C (R$\bar{3}$m) ((0001) plane strained biaxially by -1.2%) was studied in rev-vdW-DF2, where its (0001) out-of-plane strain equals -0.309 %.
Within DFT-PBE, B2NSb (P3m1) (+1% biaxial strain in the (0001) plane) is found to have a (0001) out-of-plane strain of -0.338 %.
Nb$_{5}$TaC$_{6}$ (P$\bar{6}$) ((0001) plane strained biaxially by +2%) was studied in DFT-r2SCAN, where its (0001) out-of-plane strain equals -1.556 %.
WNbCN (P3m1) ((0001) plane strained biaxially by +0.75%) was studied in DFT-PBE, where its (0001) out-of-plane strain equals -0.268 %.
Within DFT-PBE, MoCrC$_{2}$ (R$\bar{3}$m) ((0001) plane strained biaxially by -1%) is found to have a (0001) out-of-plane strain of 1.013 %.
Within DFT-PBE, VTaC2 (R-3m) (+1% biaxial strain in the (0001) plane) is found to have a (0001) out-of-plane strain of -0.596 %.
Within DFT-r2SCAN, pyrophanite (TiMnO$_{3}$) (R$\bar{3}$) ((0001) plane strained biaxially by -3%) is found to have a (0001) out-of-plane strain of 2.733 %.
Within DFT-PBEsol, InSc$_{4}$N$_{5}$ (R$\bar{3}$m) ((0001) plane strained biaxially by +0.75%) is found to have a (0001) out-of-plane strain of -0.374 %.
Sn$_{7}$Si$_{5}$ (P3m1) ((0001) plane strained biaxially by -2%) was studied in DFT-PBE, where its (0001) out-of-plane strain equals 1.266 %.
Within PBE+D3(BJ), WSeTe (P63mc) (+1.5% biaxial strain in the (0001) plane) is found to have a (0001) out-of-plane strain of -0.607 %.
Pb2CaI6 (P3m1) (-0.75% biaxial strain in the (0001) plane) was studied in PBE+D3(BJ), where its (0001) out-of-plane strain equals 0.663 %.
In$_{2}$CS (P3m1) ((0001) plane strained biaxially by +1%) was studied in DFT-PBEsol, where its (0001) out-of-plane strain equals -0.477 %.